DFT results

According to r2SCAN+rVV10, a loss peak (mostly the O-H stretch of hydrogen-bonded OH bonded to two Hf) in the infrared difference spectrum (after less before, reacting groups only, field normal to the surface, 20 cm-1 line width) of the step O-H* + Si(nPr)Cl3 → O-Si(nPr)Cl2* + HCl on OH-covered monoclinic HfO$_{2}$($\bar{1}$11) (2.3 terminal OH nm⁻², 2.3 bridging OH nm⁻²) (computational cell 1.3 nm² in area) (remark: not checked against measurements; the product may have lower forms) has a lost infrared intensity, normalised to one cell and quoted for a single line of matching height of 75 km/mol.

At the r2SCAN+rVV10 level, a loss peak (mostly the antisymmetric deformation of CH3 bonded to Si) in the infrared difference spectrum (after less before, reacting groups only, field normal to the surface, 20 cm-1 line width) of the step O-SiMe3* + Al2Me6 → O-Al2Me5* + SiMe4 (earlier: SiMe3(NMe2) binds at O-H and loses NMe2 as HNMe2) on OH-terminated α-cristobalite SiO$_{2}$(101) with 4.9 single Si-OH groups per nm² (computational cell 1.6 nm² in area) (remark: not checked against measurements; the product may have lower forms) shows a lost infrared intensity, normalised to one cell and quoted for a single line of matching height of 8.3 km/mol.

At the r2SCAN+rVV10 level, a loss peak (mostly the symmetric C-H stretch of CH3 bonded to O) in the infrared difference spectrum (after less before, reacting groups only, field normal to the surface, 20 cm-1 line width) of the step OMe* + H* → MeOH (earlier: MeOH dissociates at a bond to H) on bare Ru(0001) (1.0 nm² cell) (remark: not checked against measurements; the product may have lower forms) shows a lost infrared intensity, normalised to one cell and quoted for a single line of matching height of 23 km/mol.

According to r2SCAN+rVV10, a loss peak (mostly the O-H stretch of hydrogen-bonded OH bonded to two Zn) in the infrared difference spectrum (after less before, reacting groups only, field normal to the surface, 20 cm-1 line width) of the step O-H* + O-AlMe2* → (O)2AlMe* + CH4 (earlier: AlMe3 monomer binds at O-H and loses Me as CH4) on a-InGaZnO$_{4}$ with 6.9 surface OH sites per nm² (computational cell 1.2 nm² in area) (remark: not checked against measurements; one small patch, and a learned potential made the glass; noisy force constants; the product may have lower forms) has a lost infrared intensity, normalised to one cell and quoted for a single line of matching height of 24 km/mol.

According to r2SCAN+rVV10, a loss peak (mostly the wag of CH2 bonded to C and Ir) in the infrared difference spectrum (after less before, reacting groups only, field normal to the surface, 20 cm-1 line width) of the step Et* + H* → C2H6 (earlier: C2H6 dissociates at a bond to H) on pristine Ir(111) (computational cell 1.0 nm² in area) (remark: not checked against measurements; the product may have lower forms) has a lost infrared intensity, normalised to one cell and quoted for a single line of matching height of 7.2 km/mol.